First-principles data

Compound  Symmetry  Method  Modulus of elasticity in shear [GPa]  Young's modulus (Y) [GPa]  Poisson's ratio  Mass per unit volume [g/cm³]  Inverse volume compressibility [GPa]  Universal elastic anisotropy index
Cu2GaSe2S  Cc, No. 9  r²SCAN  26.8  71.9  0.34  5.30  75.7  1.0